DFT results

AlCuNi(100) slab in I4mm, film thickness 7.4 Å
functional: PBEsol
calculated band gap: 0.00 eV